Compound; Space group; Case; Theory; Best power factor with electrons, as a mean over directions, by a model fitted to full matrix elements [μW/(cm K²)]
2H beta-gallium selenide; -; carriers: electrons; a model fitted to full electron-phonon transport (PBEsol, on bands fitted to HSE06's); 7.6
trigonal SrZn2P2; P-3m1; carriers: both; a model fitted to full electron-phonon transport (PBEsol, on bands fitted to HSE06's); 20
trigonal Pb2TeI2; P-3m1; carriers: electrons; a model fitted to full electron-phonon transport (PBEsol, on bands fitted to HSE06's, with spin-orbit coupling); 6.0
trigonal CaMg2Sb2; P-3m1; carriers: electrons; a model fitted to full electron-phonon transport (PBEsol, on bands fitted to HSE06's); 21
trigonal CaCu2S2; P-3m1; -; a model fitted to full electron-phonon transport (PBEsol, on bands fitted to HSE06's); 4.1
NaTaSe2; P63/mmc; carriers: electrons; a model fitted to full electron-phonon transport (PBEsol, on bands fitted to HSE06's, with spin-orbit coupling); 41